Formula, Space group, Functional, Magnetic moment [μB/atom]
Li2 O11 Ta4, R3̄c, r²SCANh, 0.00
1T-TiSe2, P-3m1, vdW-DF3-opt2, 0.00
Rh3 Sn1 Sr2, R3̄m, r2SCAN meta-GGA, 0.00
B1 Ba1 F1 O3 Zn1, P6̄, r2SCAN meta-GGA, 0.00
VOs, Pm-3m, r2SCAN meta-GGA, 0.37
Nb1 O1, Pm3̄m, r2SCAN meta-GGA, 0.00
As1 V1, Cmcm, r2SCAN meta-GGA, 0.00
Al1 Cd1 S1 Sb1, R3m, r²SCAN+rVV10, 0.00
matlockite-type PbBrF, -, r2SCAN meta-GGA, 0.00
Co1 Cu1 Li2 O4, Imma, r2SCAN meta-GGA, 0.00
ScFe6Ge6, P6/mmm, r2SCAN meta-GGA, 0.00
Al1 Se3 Y1, Pm, r2SCAN meta-GGA, 0.00